First-principles data

α-cristobalite SiO2(101) with 4.9 Si-CH3 per nm², etch step (*O)3Si(CH3) + HF(g) + HF(g) → (*O)3SiF + CH4(g) + HF(g) (HF replacing CH3, with a second HF as the proton's relay), 1.63 nm² cell by r2SCAN+rVV10 → slab HOMO energy vs. vacuum before the reaction step -7.32 eV, position of the slab's lowest empty level prior to reaction, with the vacuum level set to zero -0.65 eV, difference in outward supercell dipole between the transition state and the starting surface (TS minus surface) -0.20 e Å
hydroxylated α-Al2O3(0001), with 15.3 bridging OH per nm², reaction O-H* + (O)2Zr(NEtMe)2* → (O)3Zr(NEtMe)* + HNEtMe (later ligand exchange; following O-H* + Zr(NEtMe)4 → O-Zr(NEtMe)3* + HNEtMe and then O-H* + O-Zr(NEtMe)3* → (O)2Zr(NEtMe)2* + HNEtMe; the grafted Zr is bonded to two O and one OH of the surface), 1.37 nm² cell by r2SCAN+rVV10 → slab HOMO energy vs. vacuum before reaction -4.35 eV, slab ε_LUMO referenced to the vacuum level (before reaction) -0.80 eV, transition-state shift in the cell's outward dipole with respect to the surface before the reaction step 0.13 e Å